Simulation summary

Crystal  Case  Theory  Remark  Result
dimerized Si(100) (2×1) with a monolayer of H, one on each dimer atom  surface Si atom (bonded to 3 Si, and to Cu of the adsorbate; 0.1 Å below the adsorbate-free surface's top heavy atom) beside the adsorbed product of the step Si-H* + Cu(hfac)2 → Si-Cu(hfac)* + Hhfac, surface concentration Γ = 0.85 nm⁻²  r²SCAN ΔSCF on r²SCAN+rVV10 geometries  its lab check passed, but had no case like this; the product may have lower forms  BE(Si 2p3/2) relative to E_vac of the surface prior to adsorption (single-line experimental calibration) 103.87 eV; Si 2p3/2 binding energy shift relative to the substrate peak 0.02 eV; initial-state Si 2p3/2 chemical shift referenced to the substrate signal 0.11 eV; screening component of the substrate-referenced silicon 2p3/2 binding-energy shift -0.09 eV
bare (0001) face of beta-Si₃N₄  Si atom (bonded to 4 O, and to N of the surface) of intact adsorbed Si(OEt)4, surface concentration Γ = 0.67 nm⁻²  HSE06 ΔSCF on r²SCAN+rVV10 geometries  its lab check passed, but had no case like this; the surface is metastable, as it has a lower form; partly dissociated, with a bond stretched by over 18%  BE(Si 2p3/2) relative to E_vac of the surface prior to adsorption (single-line experimental calibration) 108.66 eV; Si 2p3/2 binding energy shift relative to the substrate peak 1.85 eV